Within DFT-PBEsol, N substituting for O in KCdCO3F [P-6c2] (1 in 18) is found to have a substitution energy of 4.4 eV.
A substitutional Sb impurity at the Se site (Sb_Se) (site 2 of 2) in a sheet of Mo4S5Se2Te (1 in 8) was studied in DFT (r2SCAN), where its substitution energy equals 2.1 eV.
Within revTPSS, a substitutional Co impurity at the Ir site (Co_Ir) in B2 IrAl (1 in 16) (remark: doubtful: it includes the strain energy of another functional's geometry) is found to have a substitution energy of 0.5 eV.
Within optB88-vdW, a substitutional Si impurity at the Sb site (Si_Sb) in LaAgSb [No. 194] (1 in 12) (remark: doubtful: it includes the strain energy of another functional's geometry) is found to have a substitution energy of 1.0 eV.
A substitutional Cu impurity at the Mn site (Cu_Mn) in Hf2MnRh [No. 123] (1 in 8) was studied in MACE-MPA-0 (machine-learned potential), where its substitution energy equals 0.6 eV.
A substitutional Zn impurity at the Si site (Zn_Si) (3-fold site) in Yb3Si5 [No. 157] (1 in 15) was studied in DFT-PBEsol, where its substitution energy equals 0.7 eV.
Ca substituting for Y (12-fold site) in Y2Pt5Si2 [P4/mmm] (1 in 8) was studied in DFT (r2SCAN), where its substitution energy equals 1.2 eV.
La substituting for Sc in ScIrCoGa [F-43m] (1 in 8) was studied in PET-OMat-S (machine-learned potential), where its substitution energy equals 2.4 eV.
A substitutional In impurity at the Ge site (In_Ge) in La4GeAs2 [No. 122] (1 in 4) was studied in DFT (LDA) (remark: doubtful: it includes the strain energy of another functional's geometry), where its substitution energy equals 1.2 eV.
Zr substituting for La in Rb2LaOsO6 [Fm-3m] (1 in 4) was studied in DFT-PBEsol, where its substitution energy equals 0.2 eV.
Within DFT (r2SCAN), Bi substituting for Hf in HfVS4 [P-3m1] (1 in 6) (remark: doubtful: it includes the strain energy of another functional's geometry) is found to have a substitution energy of 6.0 eV.
Within DFT (r2SCAN), a substitutional Au impurity at the Cd site (Au_Cd) in MgCdSn2As4 [No. 82] (1 in 8) is found to have a substitution energy of 1.3 eV.
Within r2SCAN+SOC, Al substituting for Si in HfTa2WSi2 [Fmm2] (1 in 12) (remark: doubtful: it includes the strain energy of another functional's geometry) is found to have a substitution energy of 1.0 eV.
A substitutional Be impurity at the Cu site (Be_Cu) in La2Cu2O5 [No. 55] (1 in 8) was studied in DFT-PBEsol, where its substitution energy equals -3.3 eV.
Within DFT-PBEsol, a substitutional S impurity at the P site (S_P) in CdSnPAs [No. 1] (1 in 10) (remark: doubtful) is found to have a substitution energy of -0.2 eV.
Within PET-OMat-S (machine-learned potential), a substitutional K impurity at the Sr site (K_Sr) in orthorhombic strontium stannate [No. 62] (1 in 8) is found to have a substitution energy of 4.1 eV.